Simulation summary

When a sheet of Mg2MnI6 in P-31m (1 layer) is calculated with LDA+U, the largest atomic spin magnetic moment is 4.553 μB.
We ran DFT-PBEsol on Mg4SiGe3P2As6 in P1 and found that its average electron effective mass is 0.14 m₀.
When the Ag3CuAl2 (110) surface in P4mm (8.6-Å-thick slab) is calculated with DFT (LDA), the theoretical Eg is 0.00 eV.
When a slab cut parallel to the (100) plane of YScGa (slab thickness of about 8 Å, indexed in the ordered cell, Ga atoms nearest the surface replaced with Cd) is calculated with DFT-PBEsol, the mean NN distance is 2.878 angstrom, the vertical height h between the lowest and highest atoms is 7.344 angstrom and the separation between a replacement atom and the closest atom in the rest of the thin film is 2.883 angstrom.
When the Au6In3Sb2 (001) surface in P2_1/c (9.8-Å-thick slab) is calculated with DFT-PBEsol (remark: doubtful: the cells may differ in a second way, such as a distortion that only some of them made, so their differences needn't come from the stated change), the near-Fermi-level density of states (DOS, window half-width ≈ 0.2 eV) is 0.379 states/eV per atom.
We ran DFT-PBEsol on Zr on the Cu site in Cu2ZnSnS4 in I-42m (1/10 substitution) (remark: doubtful) and found that its net spin magnetic moment per cell is 0.423 μB and its largest atomic spin magnetic moment is 0.063 μB.
When a neutral H interstitial in IrSn4 in C2/m (30-atom cell, Ir-rich) is calculated with vdW-DF2 (remark: doubtful: it includes the strain energy of another functional's geometry), the formation energy is 1.10 eV.
When a (100) film of Pd2In3 (about 11 Å thick, with Sn for the outermost In) is calculated with hybrid DFT (HSE06) (remark: doubtful), the near-Fermi-level density of states (DOS, window half-width ≈ 0.2 eV) is 0.230 states/eV per atom.
We ran DFT (r2SCAN) on the (110) surface of CsUAuTe3 in Cmcm (4.2 Å film) and found that its largest atomic spin magnetic moment is 2.397 μB.
We ran hybrid DFT (HSE06) on the Ti4TaRu (010) surface in C2/m (6.7-Å-thick slab) and found that its vacuum work function is 4.51 eV.
We ran hybrid DFT (HSE06) on Cr on the Cu site (site 1 of 2) in enargite-type Cu3SbS4 (1/12 substitution) (remark: doubtful: the cell isn't fully relaxed) and found that its substitutional energy is 2.03 eV.
When the RhPtCu4 (110) surface in P4/mmm (7.7-Å-thick slab) is calculated with TM (remark: doubtful: it includes the strain energy of another functional's geometry), the surface energy is 2.33 J/m².
When the Y5ZrSb6 (010) surface in C2/m (19.3-Å-thick slab) is calculated with hybrid DFT (HSE06), the vacuum work function is 3.52 eV.
We ran r2SCAN+rVV10 on ZrCoPt2 in I4/mmm and found that its near-Fermi-level density of states (DOS, window half-width ≈ 0.4 eV) is 0.465 states/eV per atom, its degree of spin polarisation around EF is -24.42 % and its largest atomic spin magnetic moment is 1.877 μB.
We ran HISS on a neutral Pd vacancy defect (site 3 of 4) in Pd3Bi in Pmma (cell size N_atoms = 32) and found that its near-Fermi-level density of states (DOS, window half-width ≈ 0.4 eV) is 0.351 states/eV per atom.
We ran DFT-PBEsol on Sn2GeTe3Se in Cm and found that its ρ_calc is 6.278 g/cm^3, its mean NN distance is 2.828 angstrom, its unit cell dimension a is 15.48 angstrom, its b is 4.060 angstrom, its lattice parameter c is 7.161 angstrom and its angle between the a and c axes of the conventional cell is 114.9 °.